First-principles data

Calculations on YRh₂Pb (Fm-3m, no. 225) with r2SCAN yield a formation energy per atom of -0.60 eV atom⁻¹.
With r2SCAN, we obtain for Sr₃Fe₂RuO₉ (P4/mmm, no. 123) a formation energy per atom of -2.21 eV atom⁻¹.
With HSEsol, we obtain for NaAuBe2As2 (P-3m1) a formation energy per atom of -0.17 eV atom⁻¹.
Calculations on K₅Au₄O₈F (P4/m, no. 83) with r2SCAN yield a formation energy per atom of -1.10 eV atom⁻¹.
Calculations on Sc₂Co₂Sn (P4/mbm, no. 127) (no spin) with r2SCAN yield a formation energy per atom of -0.26 eV atom⁻¹.
In experiments on AgI (phase not stated), the formation enthalpy is -62.3 kJ/mol (298 K). With r2SCAN, we obtain for rocksalt silver monoiodide a formation energy per atom of -0.27 eV atom⁻¹.
In experiments on NdN (NaCl type, Fm-3m), the formation enthalpy is -73 kcal/mol. Calculations on NdN (neodymium(III) nitride) (P6₃mc, no. 186) with PBE yield a formation energy per atom of -1.27 eV atom⁻¹.
With r2SCAN, we obtain for Nb6GaSn (Pm-3) a formation energy per atom of -0.21 eV atom⁻¹.
Calculations on TlYO₂ (P6₃/mmc, no. 194) with PBE yield a formation energy per atom of -2.35 eV atom⁻¹.
Calculations on ScAgGe (P-62m, no. 189) with r2SCAN yield a formation energy per atom of -0.60 eV atom⁻¹.
Calculations on Z phase (CrNbN) with r2SCAN yield a formation energy per atom of -0.82 eV atom⁻¹.
Calculations on Li₃Zn₂ScS₅ (P3m1, no. 156) with r2SCAN yield a formation energy per atom of -1.43 eV atom⁻¹.